Calculated properties

monoclinic Ga₂O₃, N replacing O complexed with N replacing O (N_O–N_O), charge +1, spin 1/2, on the O site with 3 Ga at a mean 1.87 Å and the O site with 3 Ga at a mean 1.87 Å, about C2h symmetry, nucleus: Ga with 5 O at 1.90 to 2.08 Å and 1 N at 2.30 Å, 2.3 Å from the atom with the most spin, mean of 2 alike
functional: r2SCAN on HSE06 geometries
remark: this charge is never the stable one
CQ(⁶⁹Ga): 18.2 MHz
local spin population from Voronoi analysis: 0.028 electrons

wurtzite GaN (space group No. 186), Ga monovacancy complexed with F at an interstitial site (V_Ga–Fᵢ), charge +1, spin 3/2, about C3v symmetry, nucleus: Ga with 4 N at 1.94 to 1.98 Å, 4.94 Å from the atom with the most spin
functional: HSE06 hybrid DFT
remark: a state with opposed spins is lower; the ground state is unsure
CQ(⁶⁹Ga): 10.4 MHz
ηQ: 0.00
local spin population from Voronoi analysis: 0.001 electrons
integrated p spin density inside the atomic PAW sphere: 0.001 electrons

InGaZnO₄ (space group No. 10), W replacing In complexed with a Zn monovacancy (W_In–V_Zn), Ga and Zn ordered in rows, charge +2, spin 1/2, on the In site with 6 O at a mean 2.19 Å, about C1 symmetry, nucleus: Ga with 4 O at 1.85 to 1.88 Å, 2.54 Å from the atom with the most spin
functional: PBEsol on HSE06 geometries
remark: not fully relaxed
CQ(⁶⁹Ga): 12.9 MHz
local spin population from Voronoi analysis: -0.003 electrons